{"compound": "Eu5Pd2", "space_group": "C2/c", "system": "(001) surface, 7.6 Å film", "method": "DFT-PBEsol", "work function [eV]": 2.90}
{"compound": "Rh₂CuAl(110) slab", "space_group": "Fm-3m", "system": "film thickness 6.3 Å", "method": "DFT-r2SCAN", "work function [eV]": 4.92}
{"compound": "Zr4Ru", "space_group": "I4/m", "system": "(110) surface, 11.0 Å film", "method": "v2-sregTM", "work function [eV]": 3.68}
{"compound": "Nb₆Mo₅Al(001) slab", "space_group": "Immm", "system": "film thickness 20.3 Å", "method": "optPBE-vdW", "work function [eV]": 4.87}
{"compound": "Ti₄VIr₃(100) slab", "space_group": "I4/mmm", "system": "film thickness 4.3 Å", "method": "DFT-r2SCAN", "work function [eV]": 4.34}
{"compound": "PtPd₂Au(10-10) slab", "space_group": "R-3m", "system": "film thickness 8.0 Å", "method": "DFT-r2SCAN", "work function [eV]": 5.22}
{"compound": "WTaAs₃(001) slab", "space_group": "C2/m", "system": "film thickness 8.0 Å", "method": "DFT-HSE06", "work function [eV]": 4.62}
{"compound": "Au5Al", "system": "(10-10) film, about 13 Å thick ({11-20} on the underlying hexagonal axes), with Cu for the outermost Au", "method": "HISS", "work function [eV]": 4.59}
{"compound": "Au₅Cu(10-10) slab", "space_group": "P-62m", "system": "film thickness 8.5 Å", "method": "HSEsol", "work function [eV]": 5.01}
{"compound": "Pd₆Ge₂Sb(10-10) slab", "space_group": "P-62m", "system": "film thickness 18.5 Å", "method": "HSE03", "work function [eV]": 4.57}
{"compound": "RhPt₂Ni₂Al₅(110) slab", "space_group": "P4/mmm", "system": "film thickness 6.2 Å", "method": "SOGGA", "remark": "doubtful: the k-mesh, or the interpolation on it, may be too coarse", "work function [eV]": 4.85}
{"compound": "CoSe", "space_group": "R-3m", "system": "nanosheet, 1-layer slab", "method": "r2SCAN+rVV10", "work function [eV]": 4.52}
{"compound": "Ti₅Ni₃(110) slab", "space_group": "P4/mmm", "system": "film thickness 6.3 Å", "method": "r2SCAN+rVV10", "work function [eV]": 3.98}
{"compound": "TaIrNiZn(100) slab", "space_group": "I-4m2", "system": "film thickness 3.9 Å", "method": "DFT-r2SCAN", "work function [eV]": 4.30}
{"compound": "TiZnGa(11-20) slab", "space_group": "P6₃/mmc", "system": "film thickness 4.2 Å", "method": "DFT-r2SCAN", "work function [eV]": 4.61}
{"compound": "YNiGa(010) slab", "space_group": "Pnma", "system": "film thickness 8.5 Å", "method": "v2-sregTM", "work function [eV]": 3.81}
{"compound": "ZrCu3", "space_group": "P63/mmc", "system": "(0001) surface, 4.2 Å film", "method": "DFT-r2SCAN", "work function [eV]": 4.12}
{"compound": "SrRhBi(100) slab", "space_group": "P2₁/m", "system": "film thickness 10.9 Å", "method": "r2SCAN+SOC", "work function [eV]": 2.95}
{"compound": "VNiGe", "space_group": "P21/m", "system": "(001) surface, 20.1 Å film", "method": "DFT-r2SCAN", "work function [eV]": 4.22}
{"compound": "Ti3SnC", "space_group": "P4/mbm", "system": "(100) surface, 11.8 Å film", "method": "DFT-HSE06", "work function [eV]": 2.70}
{"compound": "PtAu₈Ag₆(0001) slab", "space_group": "R-3", "system": "film thickness 11.6 Å", "method": "r2SCAN+SOC", "work function [eV]": 4.96}
{"compound": "FeCo3Pt", "space_group": "P21/m", "system": "(010) surface, 3.6 Å film", "method": "DFT-PBEsol", "work function [eV]": 4.86}
{"compound": "SrMg₂Ag₄", "system": "(100)-cut slab, ~11 Å thick, indexed on the ordered crystal's axes", "method": "vdW-DF2", "work function [eV]": 4.36}
{"compound": "Pd₄CuSn(010) slab", "space_group": "C2/m", "system": "film thickness 8.6 Å", "method": "SOGGA", "work function [eV]": 4.47}